First-principles data

compound, space group, system, functional, remark, result
monoclinic ZrO2, P21/c, "Cu on Zr's site, net spin 1 μB at charge 0 and 0 μB at charge -1", DD-r2SCAN, "the spin is unsure; a lower electronic state was found; the host also self-traps holes; from an extrapolated curve; such barriers missed their lab check, and real ones can be far lower", classical capture barrier from the configuration-coordinate curves (hole capture at charge -1) 0.01 eV
rutile TiO2, P42/mnm, "Hg on Ti's site, net spin 0 μB at charge +2 and 1 μB at charge +1", HISS, "one charge is never the lowest (negative U); depends on the cell's size; the host also self-traps holes; such barriers missed their lab check, and real ones can be far lower", classical capture barrier from the configuration-coordinate curves (hole capture at charge +1) 0.01 eV; Marcus capture barrier (hole capture at charge +1) 0.00 eV
InGaZnO4, "P2/m, no. 10", "(Li_Zn + N_O) complex, with an ordered cation distribution, O site with local environment 2 Ga + 2 Zn, mean neighbour distance 2.03 Å, net spin moment 2 μB when the charge is +2 and 1 μB when it is +1, in a metastable geometry when it is +1", HSE06, "one charge is never the lowest (negative U); from an extrapolated curve; such barriers missed their lab check, and real ones can be far lower", classical capture barrier from the configuration-coordinate curves (electron capture at charge +2) 0.02 eV
Si-I, -, "(Al_Si + In_Si) complex, net spin moment: 0 μB for charge 0, 1 μB for charge -1", r2SCAN, "such barriers missed their lab check, and real ones can be far lower", classical capture barrier from the configuration-coordinate curves (electron capture at charge 0) 0.05 eV; Marcus capture barrier (electron capture at charge 0) 0.09 eV; Marcus capture barrier (hole capture at charge -1) 0.10 eV
θ-Al2O3, "C2/m, no. 12", "Mg_Al defect, aluminum site having 6 oxygen neighbours, mean distance 1.93 Å, excess of spin-up over spin-down worth 2 μB at charge +1 and 1 μB at charge 0", DD-r2SCAN, "from an extrapolated curve; such barriers missed their lab check, and real ones can be far lower", classical capture barrier from the configuration-coordinate curves (hole capture at charge 0) 0.00 eV; Marcus capture barrier (hole capture at charge 0) 0.00 eV
monoclinic HfO2, -, "(V_Hf + H_i) complex, total magnetization (μB): 0 for q = +1, 1 for q = 0, metastable minimum for q = 0", DD-r2SCAN, "a lower electronic state was found; the carrier changes its orbital on the way; one vibration describes it poorly; the host also self-traps holes; such barriers missed their lab check, and real ones can be far lower", classical capture barrier from the configuration-coordinate curves (hole capture at charge 0) 0.08 eV; Marcus capture barrier (hole capture at charge 0) 0.15 eV
B4 ZnO, -, "As_O defect, net spin moment: 1 μB for charge +4, 0 μB for charge +3", DD-r2SCAN, "it has rearranged away from the named sites; one charge is never the lowest (negative U); the same atoms are lower as another defect; an unsure charge correction; from an extrapolated curve; such barriers missed their lab check, and real ones can be far lower", classical capture barrier from the configuration-coordinate curves (electron capture at charge +4) 0.50 eV
ordered Hf0.5Zr0.5O2, "Pc, no. 7", "N_i defect, total magnetization (μB): 1 for q = +4, 0 for q = +3, metastable minimum for q = +4", HSE06, "one charge is never the lowest (negative U); the host also self-traps holes; from an extrapolated curve; such barriers missed their lab check, and real ones can be far lower", classical capture barrier from the configuration-coordinate curves (hole capture at charge +3) 0.20 eV; Marcus capture barrier (hole capture at charge +3) 0.21 eV